Computed values

one NH3 molecule on free-standing monolayer h-BN with a triangular nine-atom hole (six B and three N) whose 9 rim atoms each carry one H, at the penetration transition state / r²SCAN+rVV10 / highest harmonic wavenumber of the guest with the sheet frozen: 3559 cm^-1 / wavenumber of the guest's 2nd highest vibration in the harmonic approximation (sheet immobilised): 3549 cm^-1 / harmonic wavenumber ν̃ of the 3rd highest guest mode (rigid sheet): 3427 cm^-1 / 4th highest harmonic vibrational frequency of the guest with the sheet fixed: 1657 cm^-1 / 5th highest harmonic vibrational frequency of the guest with the sheet fixed: 1644 cm^-1 / 6th highest harmonic vibrational frequency of the guest with the sheet fixed: 1098 cm^-1
interstitial O in amorphous InGaZnO4 (cooled at 270 K/ps), at a site where it rests at charge 0 as a peroxide ion, with O bonded to Zn at 2.00 Å, In at 2.09 Å, and O bonded to In at 2.12 Å, Zn at 2.27 Å, Zn at 2.32 Å / DD-PBE0 (remark: a learned potential made the glass; not checked against measurements, and a related check on crystals missed; one site in one model; includes a lasting rearrangement of the glass) / E_CBM - E(0/2-): 1.52 eV / E(0/2-) - E_VBM: 1.72 eV